r2SCAN+rVV10 run on RbNiI3 (space group P63/mmc) finished: calculated direct band gap = 1.45 eV